low-density amorphous structure of InGaZnO4 at 4.75 grams per cubic centimetre, O atom (bonded to 2 Ga and 1 Zn; 3.37 Å from the defect) at an O vacancy holding one H (charge +1; as H on metal; the missing O was bonded to 2 In, 1 Ga and 1 Zn; nearest metals Ga at 2.0 Å, In at 2.0 Å, In at 2.5 Å, Zn at 2.8 Å and Zn at 3.5 Å) | DFT-r2SCAN (remark: such values missed their lab check; a learned potential made the glass; the sign means little, as η is near 1) | quadrupole coupling C_Q of ¹⁷O: 4.94 MHz | field-gradient asymmetry η: 0.92